Calculated properties

[PBEsol] SnZnO₃ [R32], input structure: R3, No. 146: energy relative to the R32 structure = 0.000 meV/atom